Computed values

C₃₆H₃₆N₂Si₂ in P-1 by hybrid DFT (HSE06) → calculated smallest direct gap 2.25 eV, calculated band gap in the presence of spin-orbit coupling 2.22 eV
CuAl₅Se₈ in F-43m by hybrid DFT (HSE06) → calculated smallest direct gap 1.67 eV, calculated band gap in the presence of spin-orbit coupling 1.62 eV